First-principles data

MgHg3S4 [R3m] was studied in PBEsol+D3, where its calculated band gap equals 0.21 eV.
C6H8As2 [P21/c] (pressurized to 8 GPa) was studied in HISS+SOC, where its calculated band gap equals 1.67 eV.
Within HSE06, trimagnesium dinitride [P-3m1] (biaxial ε_∥ = -3%, (11-20) plane) is found to have a calculated band gap of 3.05 eV. In experiments on unstrained Mg3N2 (anti-bixbyite, Ia-3), the band gap is 2.8 eV.
Within HSEsol, Sc5Sb4S [I4/mmm] is found to have a calculated band gap of 0.00 eV.
Co3Zn4 [R-3m] (in the Ir3Zn4 lattice) was studied in HISS, where its calculated band gap equals 0.00 eV.
Within PBEsol, MgPb3Sn2Te6 [P3m1] is found to have a calculated band gap of 0.33 eV.
Within r²SCAN, Cd2LaAuTe4 [P2/m] is found to have a calculated band gap of 0.00 eV.
Within r²SCAN, Ti3Co3NiPtAl2 [Cm] (-3.6% uniaxial strain along [010]) is found to have a calculated band gap of 0.00 eV.
Ba9Ge4O [I4/m] (uniaxial [001] strain of +0.5%) was studied in optPBE-vdW (remark: doubtful: the gap is so narrow that the bands may be crossed or inverted), where its calculated band gap equals 0.06 eV.
Within r2SCAN-L, Nb3CrC3 [R3m] (biaxial ε_∥ = -0.75%, (0001) plane) is found to have a calculated band gap of 0.00 eV.
Within MN15, dilithium oxide [Pnma] (biaxial ε_∥ = -3%, (100) plane) is found to have a calculated band gap of 9.97 eV. In the lab, unstrained Li2O (Fm-3m) shows a band gap of 8.0 eV (single crystal).
Within TM, PbGeTe6 [P4/mmm] (biaxial ε_∥ = +2.4%, (110) plane) is found to have a calculated band gap of 0.00 eV.
Within HSE06, Mn2Se3 [P21/m] is found to have a calculated band gap of 0.00 eV.
lithium tetrathiophosphate [I-42m] was studied in PBEsol, where its calculated band gap equals 2.83 eV.
Within PBEsol, PdS6Br2 [P-1] (uniaxial [001] strain of +0.5%) is found to have a calculated band gap of 0.92 eV.
Within GLLB-SC, Cs3K2AuBi2 [R-3m] is found to have a calculated band gap of 1.77 eV.